r2SCAN meta-GGA run on tetragonal Ni₁₂MnSi₃ (P4/mmm) finished: distance between the nearest nickel and silicon atoms = 2.42 Å, nearest-neighbour Ni–Ni distance = 2.44 Å, distance between the nearest manganese and nickel atoms = 2.47 Å
r2SCAN meta-GGA run on tetragonal GaMgSr₂ (P4/mmm) finished: distance between the nearest strontium and gallium atoms = 3.36 Å, distance between the nearest strontium and magnesium atoms = 3.64 Å
r2SCAN meta-GGA run on CaAg6Ga2 (P4/mmm) finished: nearest-neighbour Ga–Ga distance = 2.48 Å, distance between the nearest silver and gallium atoms = 2.61 Å, nearest-neighbour Ag–Ag distance = 2.90 Å, distance between the nearest calcium and gallium atoms = 3.25 Å
r2SCAN meta-GGA run on tetragonal Au₂RhFe (P4mm) finished: distance between the nearest iron and rhodium atoms = 2.52 Å, distance between the nearest iron and gold atoms = 2.74 Å, distance between the nearest rhodium and gold atoms = 2.86 Å
r²SCAN+U run on monoclinic PaCoAcO₅ (C2/c) finished: distance between the nearest cobalt and oxygen atoms = 1.97 Å, distance between the nearest protactinium and oxygen atoms = 2.16 Å, distance between the nearest actinium and oxygen atoms = 2.47 Å
r²SCAN+rVV10 run on monoclinic Pu₂CeCs₂Se₆ (C2/m) finished: distance between the nearest cerium and selenium atoms = 2.88 Å, distance between the nearest plutonium and selenium atoms = 2.91 Å, distance between the nearest cesium and selenium atoms = 3.62 Å
r²SCAN+rVV10 run on triclinic NaSn(C₂O₄)F·H₂O (P1̄) finished: distance between the nearest hydrogen and oxygen atoms = 0.97 Å, distance between the nearest carbon and oxygen atoms = 1.24 Å, distance between the nearest tin and fluorine atoms = 2.05 Å, distance between the nearest sodium and fluorine atoms = 2.29 Å
r2SCAN meta-GGA run on orthorhombic PdRh₂W (Pmmn) finished: distance between the nearest rhodium and palladium atoms = 2.68 Å, distance between the nearest tungsten and rhodium atoms = 2.68 Å
r²SCAN+U run on cubic NpCs₂Br₆ (Fm3̄m) finished: distance between the nearest neptunium and bromine atoms = 2.77 Å, distance between the nearest cesium and bromine atoms = 3.96 Å
r2SCAN meta-GGA run on tetragonal Pd₂LaGeP (I4mm) finished: distance between the nearest germanium and phosphorus atoms = 2.40 Å, distance between the nearest palladium and phosphorus atoms = 2.50 Å, distance between the nearest lanthanum and phosphorus atoms = 3.24 Å
r2SCAN meta-GGA run on orthorhombic YCa₂ (Cmcm) finished: distance between the nearest calcium and yttrium atoms = 3.68 Å, nearest-neighbour Ca–Ca distance = 3.78 Å
r2SCAN meta-GGA run on hexagonal Ni₅Th₃ (P6̄2m) finished: nearest-neighbour Ni–Ni distance = 2.63 Å, distance between the nearest thorium and nickel atoms = 2.81 Å